First-principles data

- reaction Ru(hfac)2(CO)2* + H* → Ru(hfac)(CO)2* + Hhfac* on Ru(0001), Hhfac: hexafluoroacetylacetone (enol), hfac: hexafluoroacetylacetonate: r2SCAN+rVV10//rev-vdW-DF2 (remark: this method puts whole depositions too far uphill) Δ_rE for separately adsorbed species -1.16 eV
- reaction Zn(C2H5)(dmap)* → Zn(dmap)* + C2H5* on Ni(111), dmap: 1-dimethylamino-2-propoxide: optB88-vdW//rev-vdW-DF2 (remark: this method puts whole depositions too far uphill) Δ_rE for separately adsorbed species -0.11 eV
- the reaction WOI2* → WI2* + O* on Si-terminated tetragonal WSi2(112): RPBE//rev-vdW-DF2 (remark: this method puts whole depositions too far uphill; the surface itself rearranges) Δ_rE for separately adsorbed species -0.63 eV
- dimerized Si(100)-(2×1) surface saturated with one H atom per dimer atom, reaction Si-H* + Mo(NMe2)4 → Si-Mo(NMe2)3* + HNMe2 (Mo(NMe2)4 = tetrakis(dimethylamido)molybdenum), 1.18 nm² cell: HSE06-D3(BJ)//r2SCAN+rVV10 (remark: not checked against measurements) ΔE_rxn (separated reactants → separated products) -0.79 eV
- TiN (100), bare, reaction EtOH → C2H5O* + H* (by C-H scission, on the surface's metal atoms; EtOH = ethanol), 1.16 nm² cell: rev-vdW-DF2//r2SCAN+rVV10 (remark: not checked against measurements) reaction energy with the products still adsorbed, referenced to the separated reactants 0.00 eV
- splitting of Ni(PF3)3* into Ni(PF3)2* and PF3* on the NiSi2(111) surface with silicon as the outermost layer: rev-vdW-DF2 (remark: this method puts whole depositions too far uphill) Δ_rE for separately adsorbed species -0.01 eV
- amorphous Si3N4 with 4.3 NH2 and 4.3 NH per nm², reaction Hhfac → C5HO2F6* + H* (Hhfac = hexafluoroacetylacetone (enol)), 1.16 nm² cell: HSE06-D3(BJ)//r2SCAN+rVV10 (remark: not checked against measurements; its edge-sharing tetrahedra may be unusually reactive; one patch of a glass that a learned potential made; the slab has a lower form) reaction energy with the products still adsorbed, referenced to the separated reactants -1.32 eV
- *CH2CH(CH2)O → *CH2CHCH2 + *O over Ir(211): optB88-vdW//rev-vdW-DF2 (remark: not checked against measurements) Δ_rE for separately adsorbed species -1.43 eV
- amorphous MoO3 with 4.1 OH per nm² (a model of molybdenum's native oxide), reaction MoO2Cl2 → MoO2Cl* + Cl*, 1.46 nm² cell: optB88-vdW//r2SCAN+rVV10 (remark: not checked against measurements; one patch of a glass that a learned potential made; the product isn't quite the equation's) reaction energy with the products still adsorbed, referenced to the separated reactants -0.61 eV
- the reaction CH2OH* → CHOH* + H* on Mo/N-terminated β-Mo2N(001): optB88-vdW//rev-vdW-DF2 (remark: not checked against measurements; the program warned about an electronic state) Δ_rE for separately adsorbed species 0.18 eV
- Si0.5Ge0.5(100)-(2×1) slab with one Cl adsorbed on each atom of the surface dimers, reaction Cl* + GeH4 → H* + GeH3Cl, 1.22 nm² cell: r2SCAN+rVV10 (remark: not checked against measurements; one random arrangement of the alloy) reaction energy with the products still adsorbed, referenced to the separated reactants 0.02 eV, ΔE_rxn (separated reactants → separated products) 0.05 eV, gaseous product desorption energy 0.03 eV
- clean W(110), reaction SiH2(NEt2)2 → SiH(NEt2)2* + H* (SiH2(NEt2)2 = bis(diethylamino)silane), 1.13 nm² cell: rev-vdW-DF2//r2SCAN+rVV10 (remark: not checked against measurements) reaction energy with the products still adsorbed, referenced to the separated reactants -3.73 eV
- clean Cu(111), reaction Mo(NtBu)2(NMe2)2 → Mo(NtBu)(NMe2)2* + NtBu* (Mo(NtBu)2(NMe2)2 = bis(tert-butylimido)bis(dimethylamido)molybdenum), 1.48 nm² cell: r2SCAN+rVV10 (remark: not checked against measurements) reaction energy with the products still adsorbed, referenced to the separated reactants -2.16 eV
- AlN(10-10), with one NH2 on each top Al and one H on each top N, reaction N-AlMe2* + N → N-AlMe(CH2)* + NH (hydrogen abstraction by a radical; following N-H* + AlMe3 → N-AlMe2* + CH4; the grafted Al is bonded to one N and one NH2 of the surface), 0.93 nm² cell: r2SCAN+rVV10 (remark: not checked against measurements) ΔE_rxn (separated reactants → separated products) 0.64 eV, ΔE_rxn from separated reactants to products still adsorbed on the surface 0.47 eV, energy required to desorb the gaseous product 0.17 eV
- the reaction N2* → 2 N* on Si/Ti-terminated C54-TiSi2(131) (axes a < b < c): optB88-vdW//rev-vdW-DF2 (remark: not checked against measurements) Δ_rE for separately adsorbed species -2.52 eV
- disordered RuO2 layer on Ru(0001), with 3.8 OH per nm² (a model of ruthenium's native oxide), reaction O-H* + Hf(NMe2)4 → O-Hf(NMe2)3* + HNMe2 (Hf(NMe2)4 = tetrakis(dimethylamido)hafnium) at a full inhibitor layer of acetic acid (bound by AcOH + OH* → C2H3O2* + H2O; 3.8 per nm²), less one molecule per cell,, 1.57 nm² cell: optB88-vdW//r2SCAN+rVV10 (remark: not checked against measurements; its electronic state is in doubt; one patch of a glass that a learned potential made; other bonds change too; the reference layer relaxed to a lower form) reaction energy with the products still adsorbed, referenced to the separated reactants -2.42 eV, ΔE_rxn (separated reactants → separated products) -2.59 eV